Computed values

1. c-boron nitride, Mg-for-B substitution, charge 0, spin 1/2, about C3v symmetry, nucleus: Mg with 4 N at 1.82 to 1.87 Å, part of the defect, 1.87 Å from the atom with the most spin: DD-PBE0 on HSE06 geometries (remark: the isotropic part lacks core polarization) isotropic hyperfine constant a(²⁵Mg) 9.41 MHz, anisotropic ²⁵Mg hyperfine coupling constant b (A∥ = a + 2b) -3.54 MHz
2. MgO in Fm-3m, Ga on Mg's site next to Na on Mg's site, charge -1, spin 1/2, about C2v symmetry, nucleus: Mg with 6 O at 2.05 to 2.11 Å, 4.24 Å from the atom with the most spin, mean of 2 alike: DD-PBE0 on HSE06 geometries (remark: this charge is never the stable one; the isotropic part lacks core polarization) isotropic hyperfine constant a(²⁵Mg) -6.52 MHz, anisotropic ²⁵Mg hyperfine coupling constant b (A∥ = a + 2b) -0.33 MHz
3. w-aluminium nitride, defect pair of a Mg-for-Al substitution and H in an interstitial position, charge -1, spin 1/2, about Cs symmetry, nucleus: Mg with 4 N at 2.02 to 2.05 Å, part of the defect, 2.32 Å from the atom with the most spin: r²SCAN on HSE06 geometries (remark: this charge is never the stable one; the isotropic part lacks core polarization) isotropic hyperfine constant a(²⁵Mg) -0.57 MHz, anisotropic ²⁵Mg hyperfine coupling constant b (A∥ = a + 2b) -0.17 MHz